First-principles data

Compound, System, Theory, Remark, "Removal energy of the most easily removed site found, with surface species providing any ligands [eV]"
initially bare (110)-oriented rutile SnO2 after a surface uptake of 7.0 × 10¹⁴ HBr/cm², "removal of one surface atom as SnBr4(g), 1.29 nm² cell", r²SCAN+rVV10, "not checked against measurements; a rebuilt layer, which a real surface needn't reach; an upper bound; sensitive to the slab's thickness", 3.44